Computed values

* Zr3AlO(0 1 0) (Cmcm, orthorhombic): DFT (r2SCAN) work function Φ 3.43 eV